We ran r²SCAN+rVV10 on the reaction B(C2H5)3(g) → B(C2H5)2* + C2H5* (dissociative adsorption; B(C2H5)2 goes to the N atom and C2H5 to the Al atom) at two bonded surface atoms (bare Al and bare N) on AlN(10$\bar{1}$0) (clean surface) (in-plane supercell area of 1.23 nm²) and found that its length of the newly formed B–N bond in the product is 1.47 Å and its length of the newly formed C–Al bond in the product is 2.01 Å.

We ran r²SCAN on Al diffusion along the coincidence interface of Ru(0001) with Si-terminated 3C-SiC(111) (matched at 4:3 surface cells, rotated by 30°, SiC strained by 1.4% and 1.4%) (remark: this method missed its lab check; an idealized interface; metastable, as the host can rebuild around the defect) and found that its minimum activation energy over directions, referenced to bulk diffusion is -0.96 eV and its activation energy of the triple product sδD_gb minus that of bulk diffusion (easiest direction) is -1.56 eV.

When the gas-phase protolysis Pt(CH3)2(cod) + HBr → Pt(CH3)(cod)Br + CH4 (cod: 1,5-cyclooctadiene) is calculated with transition-state theory with Eckart tunneling on ωB97M-V//ωB97X-D3(BJ) (remark: this method missed its lab check on rates), the log10 rate constant (cm3 molecule-1 s-1, 100 °C, high-P limit) is -18.1, the log10 rate constant (cm3 molecule-1 s-1, 200 °C, high-P limit) is -17.3, the log10 rate constant (cm3 molecule-1 s-1, 300 °C, high-P limit) is -16.7 and the log10 rate constant (cm3 molecule-1 s-1, 400 °C, high-P limit) is -16.3.

We ran r²SCAN on Ru diffusion along the coincidence interface of Rh(111) with β-Si3N4(0001) (matched at 25:3 surface cells, rotated by 30°, Si3N4 strained by 2% and 2%) (remark: this method missed its lab check; an idealized interface) and found that its Q = E$_{f}$ + E$_{m}$ along [$\bar{1}$01] (E$_{f}$ = 0 if no defect must form) is 3.14 eV and its Q = E$_{f}$ + E$_{m}$ along [1$\bar{2}$1] (E$_{f}$ = 0 if no defect must form) is 3.14 eV.

We ran DD-RSH-CAM on a cobalt interstitial ($\mathrm{Co_{i}}$) in ordered Hf$_{0.5}$Zr$_{0.5}$O$_{2}$ (space group #65) (remark: a lower state may be missing; this method missed its lab check on levels) and found that its zero-phonon energy for electron capture at a centre of charge +3 is 4.50 eV, its reorganization energy for electron capture by the q = +3 defect is 1.25 eV, its average phonon energy for electron capture in charge state +3 is 75 meV, its lower bound to the Huang-Rhys S factor for electron capture at a centre in charge state +3 is 16.7, its classical activation energy for non-radiative electron capture by a centre of charge +3 is 2.10 eV and its PL peak position for radiative electron capture by the +3 charge state is 3.24 eV.

When the reaction Al(CH2CHCH2)(N(CH3)2)* → Al(N(CH3)2)* + CH2CHCH2* on Al-terminated Ni2Al3(10-11) is calculated with RPBE//rev-vdW-DF2 (remark: this method puts whole depositions too far uphill), the Δ$_{r}$E for separately adsorbed species is 0.10 eV.

When germanium dangling bond with two Ge neighbors and one O neighbor, near the interface between Ge(001) and GeO$_{2}$ (0.9 Å into the Ge from interface 1, total charge 0, reaction: Ge-H + NH3 → Ge-NH2 + H2) is calculated with RPBE (remark: one path at one site in one model; the bonds that change differ from those named; an end point may not be fully relaxed; may include a change elsewhere in the stack; more than one step, with one saddle converged; the path dips below its start; not checked against measurements), the activation energy of the forward reaction is 1.26 eV.

We ran r²SCAN on fluorine substituting for oxygen complexed with magnesium substituting for gallium (FO–MgGa) in beta-gallium oxide (q = 0, sites: O (3 Ga at 1.84–1.94 Å) and Ga (6 O at 1.94–2.07 Å)) (remark: such values missed their lab check) and found that its initial-state ΔE$_{B}$(O 1s) w.r.t. perfect crystal (one atom at r = 3.1 Å from defect center, 2nd highest value of 3 site types at this r) is 0.08 eV, its initial-state O 1s ΔBE referenced to the defect-free host (1 atom, distance to defect center 3.1 Å, algebraic maximum over 3 nonequivalent sites at that distance) is 0.14 eV, its O 1s binding energy shift relative to defect-free bulk in the initial-state approximation (single atom 3.7 Å from the defect centre) is 0.27 eV, its O 1s binding energy shift relative to defect-free bulk in the initial-state approximation (single atom 3.8 Å from the defect centre) is 0.11 eV and its O 1s binding energy shift relative to defect-free bulk in the initial-state approximation (single atom 3.9 Å from the defect centre) is 0.05 eV.

When Si at the coincidence interface of Ru(0001) with two sheets of graphene (area per solute 0.82 nm², commensurate at 13:16 surface cells, twist angle of 13.9°, in-plane strains of -1% and -1% in the graphene) is calculated with RPBE+D4 (remark: the same calculation in r2SCAN missed its lab check; an idealized interface, with no sites tried inside the graphene; its dispersion energy is unsure; its electronic state is unsure), the Rice-Wang strengthening energy per solute atom (negative if embrittling) with the solute on the graphene fracture surface is 5.89 eV.

When an O atom (of a hydroxyl; neighbours Zn at 2.09 Å (which has 4 O), In at 2.16 Å (6 O), In at 2.32 Å (5 O); H at 0.995 Å; 1.0 Å from the defect) at interstitial H (charge +1; as a hydroxyl; nearest metals Zn at 2.5 Å, Zn at 2.5 Å, In at 2.7 Å, In at 2.7 Å and In at 2.7 Å) in amorphous mixed oxide of indium, gallium and zinc in the atomic proportions 1:1:2 is calculated with LAK on r²SCAN geometries (remark: such values missed their lab check; a learned potential made the glass; includes a lasting rearrangement of the glass), the ¹⁷O quadrupolar coupling constant C_Q is -4.69 MHz and the quadrupolar asymmetry is 0.51.

When a Ga atom (bonded to 4 O; 3.91 Å from the defect) at interstitial H (charge -1; as a hydroxyl; nearest metals Ga at 2.4 Å, Zn at 2.4 Å, Zn at 2.5 Å, Ga at 3.0 Å and Ga at 3.4 Å) in amorphous Ga-Zn-O with Ga:Zn = 2:1 is calculated with r²SCAN (remark: not checked against measurements; a learned potential made the glass; metals trap two of the electrons; includes a lasting rearrangement of the glass; without the cell's charged background, about 0.2 eV higher per unit of positive charge; with the core hole its sign may differ), the initial-state Ga 1s core-level binding energy shift relative to the Ga average in the defect-free film is -0.03 eV and the initial-state chemical shift of the Ga 1s XPS binding energy from the same atom's defect-free value is -0.29 eV.

When initially bare Rh(100), after adsorbing 13.9 H per nm² (1.15 nm² cell) is calculated with rev-vdW-DF2//r²SCAN+rVV10 (remark: r2SCAN+rVV10 missed its lab check on level shifts; r2SCAN+rVV10's magnetism here may be an artefact), the WF is 5.85 eV and the change in work function from the unmodified surface is 0.47 eV.

We ran r²SCAN on HSE06 geometries on a chromium interstitial ($\mathrm{Cr_{i}}$) in alpha-germanium (at the measured lattice, charge +1, spin 5/2, about Td symmetry, nucleus: Ge with 4 Ge at 2.45 to 2.51 Å and 1 Cr at 2.86 Å, 2.86 Å from the atom with the most spin, mean of 6 alike) and found that its atomic spin population (Voronoi partitioning) is 0.046 electrons.

We ran BEEF-vdW on rescaled rev-vdW-DF2 geometries on outward diffusion of H at the Mo(111) surface (the most weakly bound atom of an adsorbed layer of 9.7 H atoms/nm² (5 per cell), with the others left on the surface, from its most stable site 2.15 to 4.3 Å deep to that up to 2.15 Å deep) (remark: not checked against measurements) and found that its overall electronic energy barrier (w/o ZPVE) is 0.17 eV.

When aluminum substituting for titanium complexed with a hydrogen interstitial ($\mathrm{Al_{Ti}}$–$\mathrm{H_{i}}$) in rutile titanium dioxide (space group #136) (charge -1, spin 1/2, about C1 symmetry, nucleus: H with 1 O at 0.98 Å, part of the defect, 5.56 Å from the atom with the most spin) is calculated with HSE06, the smallest-magnitude principal value of the ¹H hyperfine tensor is -0.32 MHz, the median-magnitude eigenvalue of A(¹H) is -0.44 MHz and the ¹H HFC A$_{zz}$ (principal value of largest magnitude) is 0.76 MHz.

We ran r²SCAN+rVV10 on an individual Cl atom on the (100) surface of Al and found that its shortest adatom–Al bond length at the global-minimum site is 2.38 Å, its adsorption height at the most stable site, measured from the clean surface's topmost atom is 1.91 Å and its unsigned Hirshfeld spin moment of the adatom in its ground-state adsorption site is 0.00 μ_B.